First-principles data

At the transition-state theory on rev-vdW-DF2//r2SCAN+rVV10 level, the reaction [C4H9O3P]H* + HfI4 → [C4H9O3P]HfI3* + HI at a full inhibitor layer of butylphosphonic acid (bound by BuPO3H2 + OH* → PC4H10O3* + H2O; 3.4 per nm²), less one molecule per cell, on a-SiO2 (4.1 OH/nm²) (1.45 nm² surface unit cell, gas-phase pressure of 10 Pa) (remark: not checked against measurements; from a constrained structure, not a true saddle; one patch of a glass that a learned potential made; the products lie above the transition state; the slab has a lower form; with estimated vibrations) shows an activation energy of the reaction from the adsorbed state, from the local Arrhenius slope at 250 °C of 0.43 eV, a log10 of the first-order rate constant for reaction of the adsorbed species, in s⁻¹, at 250 °C of 9.0 and a decadic logarithm of the reaction probability per incident molecule at 250 °C of 0.0. At the r²SCAN level, the H-decorated N vacancy close to the interface of Si3N4 on Si(001) (located in Si, interface 1 at a distance of 0.1 Å) (remark: one site in one model; includes a wider rearrangement of the stack; not checked against measurements) shows an Eb(H) at constant q = +1 (vs. free H atom, Eb > 0 means bound) of 3.07 eV, an Eb(H) at constant q = 0 (vs. free H atom, Eb > 0 means bound) of 3.48 eV, a binding energy Eb with respect to a free H atom (EF at the Si VBM, Eb > 0 if bound) of 3.38 eV, a binding energy Eb with respect to a free H atom (EF at Si mid-gap, Eb > 0 if bound) of 3.48 eV and a hydrogen binding energy referenced to the free atom for a Fermi level at the silicon conduction band edge (positive when bound) of 3.28 eV. According to r²SCAN, an In atom (bonded to 6 O; 3.74 Å from the defect) at interstitial H (charge -1; as H on metal; nearest metals In at 1.9 Å, In at 2.0 Å, In at 2.8 Å, In at 2.8 Å and In at 3.3 Å) in a-In2O3 (remark: such values missed their lab check, which had only other elements; a learned potential made the glass; usually not the lowest form at this charge; the sign means little, as η is near 1) has a quadrupole coupling constant C_Q of ¹¹⁵In of -258 MHz and an EFG asymmetry parameter η of 0.98. According to LDA, wurtzite AlN with 16.7% Sc on the cation sublattice, the Sc atoms occupying only every other basal plane (Al40Sc8N48 supercell, zero stress, monodomain) has an e33 of 1.99 C/m2, an e31 of -0.69 C/m2, an e15 of -0.33 C/m2 and a thin-film piezoelectric stress constant e31,f (clamped) of -1.60 C/m2.